First-principles data

## indium gallium oxide (amorphous, 1 In per 5 Ga), Ga atom (bonded to 5 O; 2.34 Å from the defect) at interstitial H (charge +1; as a hydroxyl; nearest metals Ga at 2.3 Å, Ga at 2.5 Å, Ga at 2.7 Å, In at 2.9 Å and In at 3.1 Å)
DFT (r2SCAN) results
remark: not checked against measurements; a learned potential made the glass; without the cell's charged background, about 0.2 eV higher per unit of positive charge; with the core hole its sign may differ
initial-state Ga 1s core-level binding energy shift relative to the Ga average in the defect-free film: -0.23 eV
Ga 1s BE shift (initial state only, same atom, defective minus pristine): 0.21 eV